Computed values

| Compound | Space group | Theory | Result |
|---|---|---|---|
| RbSn2VF8 | P-1 | r2SCAN+U+rVV10 | site-resolved magnetic moment (V) 1.52 μ_B |
| rhombohedral Ti2MnFe3 | No. 166 | r2SCAN meta-GGA | site-resolved magnetic moment (Ti) -1.12 μ_B; site-resolved magnetic moment (Mn) 2.80 μ_B; site-resolved magnetic moment (Fe) 2.44 μ_B |
| LaMn4S8 | R-3m | r2SCAN meta-GGA | site-resolved magnetic moment (La) -0.03 μ_B |
| Gd2GaGe | Amm2 | r2SCAN meta-GGA | site-resolved magnetic moment (Ga) -0.04 μ_B; site-resolved magnetic moment (Ge) -0.07 μ_B |
| cubic CuCr4GeS8 | No. 216 | r2SCAN meta-GGA | site-resolved magnetic moment (Cu) -0.06 μ_B; site-resolved magnetic moment (Cr) 2.70 μ_B; site-resolved magnetic moment (Ge) -0.08 μ_B |
| Sc5Ni2Bi | I4/mcm | r2SCAN meta-GGA | site-resolved magnetic moment (Ni) -0.04 μ_B |
| cubic Fe3Pd | No. 225 | r2SCAN meta-GGA | site-resolved magnetic moment (Pd) 0.52 μ_B |
| cubic EuIrAgH6 | No. 216 | r2SCAN meta-GGA | site-resolved magnetic moment (Eu) 6.70 μ_B |
| Ni2Pt3Cu | P4/mmm | r2SCAN meta-GGA | site-resolved magnetic moment (Ni) 1.03 μ_B; site-resolved magnetic moment (Cu) 0.06 μ_B |
| tetragonal CeMgGeH | No. 129 | r2SCAN meta-GGA | site-resolved magnetic moment (Ce) 0.93 μ_B; site-resolved magnetic moment (Ge) -0.03 μ_B |
| monoclinic YFeGa | No. 12 | r2SCAN meta-GGA | site-resolved magnetic moment (Y) -0.14 μ_B; site-resolved magnetic moment (Fe) 2.27 μ_B; site-resolved magnetic moment (Ga) -0.04 μ_B |
| monoclinic K3Sr2US6 | No. 12 | r2SCAN+rVV10 | site-resolved magnetic moment (U) 1.21 μ_B |
| hexagonal Ti4CuInC2 | No. 187 | r2SCAN meta-GGA | site-resolved magnetic moment (Cu) 0.07 μ_B |
| rhombohedral Ca2CoIr3 | No. 166 | r2SCAN meta-GGA | site-resolved magnetic moment (Ca) -0.04 μ_B; site-resolved magnetic moment (Co) 1.59 μ_B; site-resolved magnetic moment (Ir) 0.14 μ_B |
| Li3Ce3PaSe8 | R-3m | r2SCAN+rVV10 | site-resolved magnetic moment (Ce) 1.01 μ_B; site-resolved magnetic moment (Pa) 0.93 μ_B |
| rhombohedral RbK2UBr6 | No. 146 | r2SCAN+U | site-resolved magnetic moment (U) 2.79 μ_B |
| NaUPd6 | P4/mmm | r2SCAN meta-GGA | site-resolved magnetic moment (U) 1.67 μ_B |
| orthorhombic BaCu2Ge3O9·H2O | No. 63 | r2SCAN+U | site-resolved magnetic moment (Cu) 0.71 μ_B |
| orthorhombic Co3Ta2Se8 | No. 55 | r2SCAN meta-GGA | site-resolved magnetic moment (Ta) -0.12 μ_B |
| monoclinic RbUBr4 | No. 15 | r2SCAN+U | site-resolved magnetic moment (U) 2.71 μ_B |
| Cs3Rb2OsO6 | C2/m | r2SCAN meta-GGA | site-resolved magnetic moment (Os) 0.41 μ_B |
| Nb2CoB2 | P4/mbm | r2SCAN meta-GGA | site-resolved magnetic moment (Nb) 0.13 μ_B; site-resolved magnetic moment (Co) 1.70 μ_B |
| tetragonal Ti5TaSn2 | No. 139 | r2SCAN meta-GGA | site-resolved magnetic moment (Ta) -0.15 μ_B |
| monoclinic Li3In3CrCl8 | No. 12 | r2SCAN+U | site-resolved magnetic moment (Cr) 3.48 μ_B |
| SrRuOsO6 | P312 | r2SCAN meta-GGA | site-resolved magnetic moment (Ru) 1.31 μ_B; site-resolved magnetic moment (Os) -1.12 μ_B |
| triclinic Ag2PbInF8 | No. 2 | r2SCAN meta-GGA | site-resolved magnetic moment (Ag) 0.33 μ_B |
| tetragonal Ca2YIn | No. 99 | r2SCAN meta-GGA | site-resolved magnetic moment (Y) 0.09 μ_B |
| tetragonal VMn3Pd12 | No. 123 | r2SCAN meta-GGA | site-resolved magnetic moment (V) -1.54 μ_B |
| YCoNi2 | R-3m | r2SCAN meta-GGA | site-resolved magnetic moment (Ni) 0.44 μ_B |
| triclinic KAmHP3O10 | No. 2 | r2SCAN meta-GGA | site-resolved magnetic moment (Am) 5.48 μ_B |
| monoclinic Ca2NiNb2O8 | No. 15 | r2SCAN+U | site-resolved magnetic moment (Ni) 1.72 μ_B |
| cubic LaPd3Rh4O12 | No. 204 | r2SCAN meta-GGA | site-resolved magnetic moment (Pd) 0.03 μ_B; site-resolved magnetic moment (Rh) 0.09 μ_B |